Calculated properties

With r²SCAN+rVV10, we obtain for the band of the antisymmetric deformation of CH3 bonded to N (mixed with the antisymmetric deformation of CH3 bonded to C; scissor of CH2 bonded to C and N; 4 modes per cell) at the reacting site before the step (O)2Hf(NEtMe)2* + H2O → (O)2Hf(NEtMe)(OH)* + HNEtMe (earlier: Hf(NEtMe)4 binds at O-H and loses NEtMe as HNEtMe, then the grafted group loses NEtMe as HNEtMe to another O-H) on amorphous SiO2 with 4.1 OH/nm² (1.5 nm² cell) (remark: such values missed their lab check in r2SCAN+rVV10; one small patch, and a learned potential made the glass) an intensity-weighted ⟨ν̃_harm⟩ of 1478 cm⁻¹ and an ω_harm (D in place of H) of 1063 cm⁻¹. Calculations on the band of the symmetric N-C stretch of CH3 bonded to N (one mode per cell) at the reacting site after the step N-H* + Mo(NtBu)2(NMe2)2 → N-Mo(NtBu)2(NMe2)* + HNMe2 on β-Si3N4(0001) with 6.0 NH2 and 6.0 NH per nm² (1.5 nm² cell) with rev-vdW-DF2 (remark: such values missed their lab check in r2SCAN+rVV10; the product may have lower forms) yield a harm. freq. of 954 cm⁻¹.